Simulation summary

crystal; case; theory; remark; change in apparent activation energy relative to the clean surface, both measured from the gas phase [eV]
the reaction MoI4* → MoI3* + I* on Si-terminated Mo3Si(110) precovered with 7.4 Cl per nm²; 1.35 nm² cell; optB88-vdW//rev-vdW-DF2; "the same calculation in rev-vdW-DF2 missed its lab check on clean surfaces' barriers; the layer rearranges into a higher form than its reference, and a lower one may exist; it binds differently on the clean surface"; 2.74
the reaction RhCl3* → RhCl2* + Cl* on Al/Rh-terminated RhAl(110) precovered with 7.9 CH3 per nm²; 1.01 nm² cell; rev-vdW-DF2; this method missed its lab check on clean surfaces' barriers; 3.05
the reaction NH3* + Cl* → NH2* + HCl* on Rh(211) precovered with 5.6 Cl per nm²; 1.07 nm² cell; RPBE//rev-vdW-DF2; "the layer rearranges into a higher form than its reference, and a lower one may exist; the clean surface's value is doubtful"; 0.72
the reaction Ir(EtCp)(cod)* → Ir(EtCp)* + cod* on Ir(111) precovered with 3.7 CO per nm²; 1.61 nm² cell, cod: 1,5-cyclooctadiene; optB88-vdW//rev-vdW-DF2; "the same calculation in rev-vdW-DF2 missed its lab check on clean surfaces' barriers; the barrier may be too high, as the path starts above the reactants' lowest state; a lower path, on which other bonds change too, may exist; DFT didn't follow the whole path; it binds differently on the clean surface; the clean surface's value is doubtful"; 0.03
dissociation of adsorbed Al(CH3)2Cl into adsorbed Al(CH3)Cl and CH3 on the Al/Sc-terminated Al3Sc(111) surface bearing 3.0 cyclopentadienyl (Cp) per nm²; 2.03 nm² cell; RPBE//rev-vdW-DF2; "the surface itself rearranges; may include a further rebuilding of the surface; the clean surface's cell may differ in width"; 1.52
the reaction SiH3CH3* → SiH2CH3* + H* on Si-terminated NbSi2(10-12) precovered with 7.8 CH3 per nm²; 1.53 nm² cell; rev-vdW-DF2; "this method missed its lab check on clean surfaces' barriers; the barrier may be far too high, as the path may not begin at the reactant's lowest pose; the surface itself rearranges; the layer rearranges into a higher form than its reference, and a lower one may exist; may include a further rebuilding of the surface; it binds differently on the clean surface"; 0.91
the reaction Si2H6* → 2 SiH3* on Ni-terminated δ-Ni2Si(100) (axes b < a < c) precovered with 2.9 CH2CHCH2 per nm²; 1.05 nm² cell; rev-vdW-DF2; "this method missed its lab check on clean surfaces' barriers; the layer rearranges into a higher form than its reference, and a lower one may exist; the clean surface was searched harder than the layer; only an estimate, as no saddle converged"; 1.17
the reaction Mo((CH3)3CN)2Cl2* → Mo((CH3)3CN)2Cl* + Cl* on Mo(110) precovered with 3.4 C2H5 per nm²; 1.75 nm² cell; rev-vdW-DF2; "this method missed its lab check on clean surfaces' barriers; the saddle has no imaginary mode on a rigid slab; the clean surface's value is doubtful"; 1.52
reaction PtCl2(CO)2* → PtCl2(CO)* + CO* on Si-terminated PtSi(011) (axes b < a < c) precovered with 3.8 N(CH3)2 per nm²; 1.58 nm² cell; rev-vdW-DF2; "this method missed its lab check on clean surfaces' barriers; DFT didn't follow the whole path; it binds differently on the clean surface; the clean surface's value is doubtful"; 1.18
the reaction SiH3N(CH3)2* → SiH2N(CH3)2* + H* on Si-terminated C54-TiSi2(111) precovered with 3.9 (Cp) per nm²; 1.82 nm² cell; rev-vdW-DF2; "this method missed its lab check on clean surfaces' barriers; the layer has a lower arrangement that the search missed; getting through the layer probably has a higher barrier; it binds differently on the clean surface; the clean surface's cell may differ in width"; 1.20
reaction Ru(Me-amd)2(CO)2* → Ru(Me-amd)2(CO)* + CO* on Al-terminated RuAl(100) precovered with 14.9 Al per nm²; 1.61 nm² cell, Me-amd: N,N'-dimethylacetamidinate; RPBE//rev-vdW-DF2; "the saddle has no imaginary mode on a rigid slab; the surface itself rearranges; the layer is metastable; an earlier saddle may be higher; it binds differently on the clean surface"; 1.15
the reaction O2* → 2 O* on Ru(10-15) precovered with 1.2 dmbd per nm²; 1.69 nm² cell, dmbd: 2,3-dimethylbutadiene; rev-vdW-DF2; "this method missed its lab check on clean surfaces' barriers; the clean surface's value is doubtful; the clean surface's cell may differ in width"; -0.07
Ti(CH3)Cl3* dissociation to Ti(CH3)Cl2* + Cl* on the (110) face of Al-terminated Al3Ti carrying 3.6 CH3CH(CH2)CH3 per nm²; 1.4 nm² cell; r²SCAN+rVV10//rev-vdW-DF2; "the same calculation in rev-vdW-DF2 missed its lab check on clean surfaces' barriers; the barrier may be too high, as the path starts above the reactants' lowest state; the clean surface was searched harder than the layer; DFT didn't follow the whole path; it binds differently on the clean surface"; 2.17
reaction IrF6* → IrF5* + F* on Si-terminated IrSi(011) (axes b < a < c) precovered with 3.8 N(CH3)2 per nm²; 1.57 nm² cell; optB88-vdW//rev-vdW-DF2; "the same calculation in rev-vdW-DF2 missed its lab check on clean surfaces' barriers; the layer rearranges into a higher form than its reference, and a lower one may exist; the clean surface's value is doubtful"; -0.29
chlorine transfer to the surface (MoCl4* → MoCl3* + Cl*) on tetragonal MoSi2(112) with Si termination and an initial Si adatom density of 16.9 nm⁻²; 1.24 nm² cell; r²SCAN+rVV10//rev-vdW-DF2; "the same calculation in rev-vdW-DF2 missed its lab check on clean surfaces' barriers; the layer has a lower arrangement that the search missed; the surface itself rearranges; counts from the reactant's rearranged layer; the barrier may be too low, as DFT didn't follow the whole path; the clean surface's value is doubtful"; -0.05
the reaction Si2H6* → SiH3SiH2* + H* on Si-terminated NiSi2(111) precovered with 9.5 Cl per nm²; 1.15 nm² cell; rev-vdW-DF2; "this method missed its lab check on clean surfaces' barriers; the surface itself rearranges; the layer rearranges into a higher form than its reference, and a lower one may exist; it binds differently on the clean surface"; 1.10
reaction Ni(dmap)2* → Ni(dmap)* + dmap* on Al/Ni-terminated NiAl(110) precovered with 21.9 Ni per nm²; 1.64 nm² cell, dmap: 1-dimethylamino-2-propoxide; optB88-vdW//rev-vdW-DF2; "the same calculation in rev-vdW-DF2 missed its lab check on clean surfaces' barriers; the program warned about an electronic state; the clean surface was searched harder than the layer; DFT didn't follow the whole path; it binds differently on the clean surface; the clean surface's value is doubtful"; -1.17
the reaction Si3H8* → SiH3SiH2* + SiH3* on Co/Si-terminated CoSi(100) precovered with 3.2 Me-amd per nm²; 1.56 nm² cell, Me-amd: N,N'-dimethylacetamidinate; RPBE//rev-vdW-DF2; "the layer has a lower arrangement that the search missed; the barrier may be far too high, as the path may not begin at the reactant's lowest pose; the barrier may be too low, as DFT didn't follow the whole path; the clean surface's cell may differ in width"; 5.97
reaction Al(C2H5)3* → Al(C2H5)2* + C2H5* on Al-terminated γ-TiAl(110) precovered with 8.8 CH3 per nm²; 1.37 nm² cell; optB88-vdW//rev-vdW-DF2; "the same calculation in rev-vdW-DF2 missed its lab check on clean surfaces' barriers; the layer has a lower arrangement that the search missed; the surface itself rearranges; the search may have missed a lower arrangement of the layer; may include a further rebuilding of the surface; the layer is metastable; it binds differently on the clean surface"; 1.92
the reaction SiH2Cl2* → SiH2Cl* + Cl* on Si-terminated TaSi2(10-12) precovered with 7.9 CH3O per nm²; 1.53 nm² cell; RPBE//rev-vdW-DF2; "the layer has a lower arrangement that the search missed; the saddle has no imaginary mode on a rigid slab; the surface itself rearranges; counts from the reactant's rearranged layer; the top may be too high, as its layer is in a higher form than the reactant's; the search may have missed a lower arrangement of the layer; may include a further rebuilding of the surface; a lower path, on which other bonds change too, may exist; the barrier may be too low, as DFT didn't follow the whole path; it binds differently on the clean surface"; 2.15
the reaction WOCl4* → WOCl3* + Cl* on Si-terminated tetragonal WSi2(112) precovered with 18.5 W per nm²; 1.24 nm² cell; RPBE//rev-vdW-DF2; "the layer is metastable; the clean surface was searched harder than the layer; the clean surface's value is doubtful; further bonds break past the saddle; the top lies below the separated reactants or products"; -4.97
the reaction RuCl4* + H* → RuCl3* + HCl* on Ru/Si-terminated CsCl-type RuSi(110) precovered with 12.3 H per nm²; 0.97 nm² cell; rev-vdW-DF2; "this method missed its lab check on clean surfaces' barriers; the clean surface's value is doubtful"; 2.01